DFT results

Ru(0001), with a quarter layer of O in hcp hollows (2×2), Al atom (in C3H9AlN; bonded to N, and to O and 2 Ru of the surface) of reacted AlH3(NMe3) (split into C3H11AlN (on O and Ru) and H (on Ru)), coverage 0.99 per nm² by r²SCAN+rVV10 (remark: other products may be lower) -> r(Al-N) 1.98 Å, bond length between adsorbate Al and surface O 1.72 Å, length of the shortest bond from aluminum to surface ruthenium 2.50 Å, largest Al(adsorbate)–Ru(surface) bond distance 2.53 Å, z coordinate relative to the highest non-hydrogen atom of the slab without adsorbate 0.8 Å
zincite (zinc monoxide), complex of zinc-site aluminum and oxygen-site nitrogen, defect charge 0, Cs point symmetry by r²SCAN -> d(Al–N) at the defect 1.810 Å, total spin moment m_spin 0 μ_B
NH2/NH3-terminated AlN(0001) (3:1, one adsorbate on each top Al atom), surface Al atom (bonded to 3 N, and to Cl of the adsorbate; 1.9 Å below the adsorbate-free surface's top heavy atom) beside reacted Si2Cl6 (split into Cl5H2NSi2 (with NH2 from the slab, with no bond to the surface) and Cl (on Al)), adsorbed at a surface density of 1.00 × 10¹⁴ per cm² by r²SCAN+rVV10 (remark: the slab has an unscreened polarization field; other products may be lower) -> r(Al-N) 1.87 Å, Al–Cl bond length to the adsorbate 2.23 Å